hcp-Ru STGB (11-24)[1-100] with Mo solute, solute concentration at the boundary of 1 atom/0.65 nm² | DFT (PBEsol) (remark: the same calculation in r2SCAN missed its lab check) | minimum segregation energy over all sites, relative to a substitutional site in bulk Ru (negative if bound) -0.17 eV
manganese at the coincidence-lattice interface between Ru(0001) and the Ta-terminated (0001) face of WC-type TaN, 1 solute per 1.01 nm², 16:13 surface unit cell match, twist angle 13.9°, TaN strain 2.2% and 2.2% | DFT (PBEsol) (remark: not checked against measurements; an idealized interface, with no sites tried inside the TaN) | minimum segregation energy over all sites, relative to a substitutional site in bulk Ru (negative if bound) -0.01 eV
Ta at the coincidence interface of Ru(0001) with β-Si₃N₄(0001), substituting on the most compressed Ru site, one solute atom per 1.58 nm², matched at 25:3 surface cells, rotated by 30°, Si₃N₄ strained by 2.6% and 2.6% | r2SCAN meta-GGA (remark: not checked against measurements; an idealized interface, with no sites tried inside the Si3N4) | segregation energy ΔE_seg from a bulk Ru substitutional site (negative if bound) -0.60 eV